Computed values

formula & symmetry & case & functional & remark & result \\
\hline
Na2OsO4 (10-10) & P-62m & O termination above O and NaOs, from the bulk band edges & DFT-HSE06 & - & E_vac − E_CBM 4.92 eV \\
ordered CdSe0.25S0.75 & R3m & S on the Cd site (S_Cd), Wyckoff position 3a (0, 0, 0.5) & DFT-HSE06 & further charges may be stable & donor level (+1/0) above Ev 0.45 eV; donor level (+1/0) below Ec 1.27 eV; acceptor level (0/-1) above Ev 1.55 eV; acceptor level (0/-1) below Ec 0.17 eV \\